Calculated properties

According to MACE-MPA-0 (machine-learned potential), W3SiGe5 (Fmm2) has an atomic volume of 15 Å^3/atom.